{"formula": "aqueous Si-O scission with F⁻ as the etching species (SiF3-OSiF3 cluster for SiO2)", "case": "3 additional explicit water molecules, 1 M etchant, associative mechanism", "xc": "ωB97M-V/C-PCM//B3LYP-D4", "remark": "this method missed its lab check; no saddle was found, so a constrained structure stands in for it", "Gibbs energy of the first transition state relative to the separated reactants (Si-F forms, 25 °C) [kJ/mol]": 38.5}
{"formula": "IGZO", "sg": "P2/m, #10", "case": "Se substitutional on O, cation-ordered model, O sublattice site surrounded by 1 Ga + 3 In at 2.15 Å on average, spin moment 1 μB at charge +1 and 0 μB at charge 0, higher-energy local minimum at charge +1", "xc": "HSE", "remark": "one charge is never the lowest (negative U); such values missed their lab check", "relaxation energy (charge +1, from the geometry of charge 0) [eV]": 0.72, "Huang Rhys factor (charge +1, from the geometry of charge 0)": 24, "effective phonon energy (charge +1, along the +1/0 configuration coordinate) [meV]": 22, "relaxation energy (charge 0, from the geometry of charge +1) [eV]": 0.97, "Huang Rhys factor (charge 0, from the geometry of charge +1)": 31, "effective phonon energy (charge 0, along the +1/0 configuration coordinate) [meV]": 27}
{"formula": "amorphous Ga-Zn oxide (Ga:Zn = 5:1)", "case": "O atom (bonded to 3 Ga; 4.00 Å from the defect) at interstitial H (charge -1; as H on metal; nearest metals Zn at 1.7 Å, Ga at 1.7 Å, Zn at 3.1 Å, Ga at 3.2 Å and Zn at 3.2 Å)", "xc": "r²SCAN", "remark": "not checked against measurements; a learned potential made the glass; usually not the lowest form at this charge; includes a lasting rearrangement of the glass; without the cell's charged background, about 0.2 eV higher per unit of positive charge; with the core hole its sign may differ", "initial-state O 1s binding-energy shift (relative to its element's mean in the defect-free film) [eV]": 0.52, "initial-state O 1s binding-energy shift (relative to the same atom without the defect) [eV]": -0.05}
{"formula": "amorphous oxide with a metal composition of In:Ga:Zn = 1:3:6", "case": "O atom (bonded to 1 In and 2 Ga; 3.00 Å from the defect) at an O vacancy holding one H (charge -1; as H on metal; the missing O was bonded to 1 Ga and 2 Zn; nearest metals Ga at 1.5 Å, Zn at 1.7 Å, Zn at 1.8 Å, Zn at 2.7 Å and Ga at 3.3 Å)", "xc": "HSE06 on r2SCAN geometries", "remark": "such values missed their lab check; a learned potential made the glass; metals trap two of the electrons, and in HSE06 such forms are almost never as stable as charge +1", "quadrupole coupling C_Q of ¹⁷O [MHz]": 5.22}
{"formula": "AlH(CH3)2Cl* + Ti(CH3)Cl2* -> Ti(CH3)2Cl2* + AlH(CH3)Cl* on γ-TiAl(110) with Al termination", "xc": "RPBE//rev-vdW-DF2", "remark": "a bond is so stretched that an adsorbate may be little more than its pieces; may include the slab's own magnetism; close to its periodic image, so may depend on the cell's size; a lower path, on which other bonds change too, may exist; the barrier may be far too high, as the path may not begin at the reactant's lowest pose; only an estimate, as no saddle converged", "activation barrier from the separately adsorbed reactants [eV]": 1.04}
{"formula": "the gas-phase reaction Hf(CH3)2Cp2 → Hf(CH2)Cp2 + CH4", "xc": "ωB97M-V//PBE0-D3(BJ)", "remark": "this method missed its lab check on main-group barriers", "activation enthalpy at 298 K (one step) [kJ/mol]": 188.1}
{"formula": "clean W(110) surface", "case": "reaction HfCp(NMe2)3 → Hf(C5H5)(NMe2)2* + NMe2* (HfCp(NMe2)3 = (cyclopentadienyl)tris(dimethylamido)hafnium) at a full inhibitor layer of butyl(dimethylamino)dimethylsilane (bound by SiMe2(nBu)(NMe2) → SiC8H20N* + ½ H2; 2.0 per nm²), less one molecule per cell,, 1.48 nm² periodic slab model", "xc": "r2SCAN+rVV10", "remark": "not checked against measurements; other bonds change too", "reaction energy (from the separated reactants to the adsorbed products) [eV]": -2.37}
{"formula": "Te-doped polar orthorhombic HfO2 (Pca2₁) with Te on 3.12% of cation sites", "case": "relaxed lattice parameters and positions (zero stress), one Hf31TeO64 SQS, no configurational averaging", "xc": "DFT-LDA", "remark": "not checked against measurements", "mean optical permittivity": 5.25}
{"formula": "CH2CH(ads) on Mo3Si(110) with Si termination", "xc": "r2SCAN+rVV10//rev-vdW-DF2", "remark": "the same calculation in rev-vdW-DF2 missed its lab check", "formation energy (against CH4(g) and H2(g)) [eV]": 2.03}
{"formula": "SiH3SiH2(ads) → SiH3(ads) + SiH2(ads) on Si-terminated t-MoSi2(112)", "xc": "rev-vdW-DF2", "remark": "this method missed its lab check", "activation barrier from the adsorbed reactant [eV]": 0.59}
{"formula": "gas-phase reaction Hf(CH3)2Cp2 + C6H5OH → Hf(OC6H5)(CH3)2Cp + CpH", "case": "second reactant: a molecular model of a phenolic hydroxyl; surface modeled: an oxidised carbon mask, or a resist", "xc": "ωB97X-D3(BJ)", "Hf-O distance (new bond in the first product) [Å]": 1.95, "Hf-O Mayer bond order (new bond in the first product)": 0.98, "Hirshfeld charge on the Hf in the first product [e]": 0.68, "H-C distance (new bond in the second product) [Å]": 1.11, "H-C Mayer bond order (new bond in the second product)": 0.92}
{"formula": "ordered In0.75Al0.25As", "sg": "P-43m, #215", "case": "C substitutional on Al, atomically ordered alloy, each species in equilibrium with its pure elemental phase", "xc": "rev-vdW-DF2 with HSE06 band edges", "remark": "not checked against measurements", "formation energy with Fermi level in mid gap [eV]": 4.57, "most stable charge with Fermi level in mid gap [e]": 1}